Compound & Space group & System & Method & Remark & Result \\
\hline
HgCd7Te8 & F-43m & F on Te's site, site 16e at 0.87 0.87 0.87 & r²SCAN+rVV10 with HSE06 band edges & - & (1+/1−) thermodynamic transition level above the valence band edge 0.83 eV; (1+/1−) thermodynamic transition level below the conduction band edge 0.45 eV \\
RhAsCl$_{2}$ & #156 & - & r²SCAN+rVV10 & - & single-layer strain on separation from the parent crystal 0.0 %; center-to-center distance between adjacent layers in the bulk 7.64 angstrom; nearest atom-pair distance across the interlayer gap 3.56 angstrom \\
La$_{2}$Pt$_{4}$CuSi$_{3}$ & #115 & (112) facet, terminated by PtSi over La$_{2}$Pt$_{2}$CuSi & r2SCAN meta-GGA & - & workfunction 3.78 eV \\
γ-copper divanadate & - & (001) facet, terminated by Cu over O & r2SCAN meta-GGA & - & magnetization integrated within the sphere around each topmost Cu atom 0.56 Bohr magnetons \\
SrBi$_{2}$O$_{4}$ & #12 & point defect Va$_{\mathrm{O}}$, Wyckoff site 4i, x = 0.33, y = 0, z = 0.58 & DD-RSH-CAM & - & FWHM at room temperature of the luminescence from hole capture by a centre of charge +1 0.78 eV \\
Ti$_{3}$O$_{3}$N$_{2}$ & #63 & point defect N$_{\mathrm{i}}$ & DD-RSH-CAM & further charges may be stable & (3+/1−) thermodynamic transition level above the valence band edge 1.85 eV; (3+/1−) thermodynamic transition level below the conduction band edge 1.39 eV \\
PbSnTe2 & P4/mmm & Pb vacancy & HSE06 hybrid DFT & - & acceptor ionization energy (0/1−) 0.00 eV; (0/1−) thermodynamic transition level below the conduction band edge 0.28 eV; (1−/2−) thermodynamic transition level above the valence band edge 0.00 eV; (1−/2−) thermodynamic transition level below the conduction band edge 0.28 eV \\
zinc pyrovanadate (Zn$_{2}$V$_{2}$O$_{7}$) & #2 & (01$\bar{1}$) facet, terminated by O over 2 O, from the bulk band edges & HSE06 hybrid DFT & - & electron affinity 4.53 eV \\